When ZnAu₂GeS₄ [I4̄2m] is calculated with r²SCAN (remark: without LO-TO splitting), the highest Γ-point phonon frequency is 355 cm^-1.

We ran vdW-DF-cx on Cu₃Cd₃S₂Se₄ [P3̄m1] (remark: doubtful) and found that its D(E) averaged from about 0.4 eV below to about 0.4 eV above E_F is 0.362 states/eV per atom.

When SnCoCl₅F [P1] is calculated with LDA, the largest local magnetic moment (spin contribution) is 2.445 μ_B.

We ran r²SCAN on PTeSe [C2/m] and found that its cell volume per atom is 26.3 Å3/atom.

When GaZn₂SrSi [I4mm] is calculated with PET-OMat-S (machine-learned potential) (remark: without LO-TO splitting), the highest Γ-point phonon frequency is 293 cm^-1.

We ran r²SCAN on pyrite-type platinum diantimonide [Pa3̄] (ε_biax = -2.25% in the (001) plane) and found that its D(E) averaged from about 0.4 eV below to about 0.4 eV above E_F is 0.127 states/eV per atom, its elastic strain energy is 20.98 meV atom⁻¹ and its half-trace of the in-plane stress tensor (compression negative) is -6.810 GPa.

When BaRaSe₂ [R3̄m] (cell parameters taken from RaSrSe₂) is calculated with DD-r²SCANH, the calculated direct band gap is 3.574 eV.

When Al₃CuRu₂ [P4/mmm] is calculated with r²SCAN (remark: doubtful), the EPC constant λ is 0.199.

We ran LDA on SnLiNaO₃ [C2] and found that its effective mass of electrons is 0.40 m_0.

Experiment gives CsBr (Pm-3m) a bulk modulus of 15.8 GPa. We ran LDA on CsCl-type cesium bromide and found that its K_0 is 21 GPa.

We ran rMS-RPBEl on LaIrC2 [Cmcm] (remark: doubtful: it includes the strain energy of another functional's geometry) and found that its formation energy is -0.31 eV per atom.

When Sn₂Si₃C₄Ge [R3m] (pressure: 4.5 GPa) is calculated with r²SCAN, the ΔV/V is -2.923 %.

When ReMn₂CrTa₂ [C2/m] is calculated with PBEsol+DMFT, the largest persistent d-electron local moment in the paramagnet is 1.044 μ_B, the largest instantaneous d-shell magnetic moment is 2.246 μ_B and the quasiparticle mass renormalisation is 1.687.

When Y6Cu2AlIn3 [I4mm] is calculated with r²SCAN-L, the D(E) averaged from about 0.4 eV below to about 0.4 eV above E_F is 0.666 states/eV per atom.

When Al₃ZnBa [I4mm] is calculated with HSE, the K_0 is 54 GPa.

When Al₂Ga₂N₃P [Cmm2] is calculated with M11-L (remark: doubtful), the hole conductivity effective mass (directional harmonic mean) is 0.453 m_0.

We ran r²SCAN on lanthanum lutetium oxide [Pmn2₁] and found that its theoretical density is 8.623 g/cm3, its average distance from each atom to its closest neighbor is 2.274 angstrom, its length of lattice vector a is 3.403 angstrom, its cell length b is 6.097 angstrom, its lattice parameter c is 13.43 angstrom and its average distance from La to its 6 nearest neighbors is 2.466 angstrom.

We ran MACE-MPA-0 (machine-learned potential) on SnCa₂Sb₂ [Immm] and found that its shear modulus (VRH average) is 20.59 GPa, its E_VRH is 52.66 GPa, its ν (Hill average) is 0.279, its polycrystalline longitudinal sound velocity is 3.676 km s⁻¹, its shear sound speed (polycrystalline) is 2.037 km s⁻¹ and its θ_D from the mean sound velocity is 218.4 K.

We ran optB86b-vdW on CuCo₂Hf₃ [P4/mmm] and found that its D(E) averaged from about 0.2 eV below to about 0.2 eV above E_F is 0.859 states/eV per atom.

We ran r²SCAN on Zn₅Sr [F4̄3m] (remark: without LO-TO splitting) and found that its highest Γ-point phonon frequency is 198 cm^-1.

We ran BEEF-vdW on Sc3ZnIn3Si2 [P-62m] and found that its D(E) averaged from about 0.2 eV below to about 0.2 eV above E_F is 0.606 states/eV per atom.

When ordered Pd₄Te₀.₅S₀.₅ [P4̄] is calculated with HSE12, the calculated electronic band gap is 0.00 eV.

We ran r²SCAN+rVV10 on Sn₃TeSe₅ [R3] (ε_biax = +0.75% in the (0001) plane) and found that its ε_zz (z normal to the (0001) plane) is -0.775 %.

When Te₂O₃F₂ [P1̄] is calculated with rVV10, the cell volume per atom is 14.6 Å3/atom.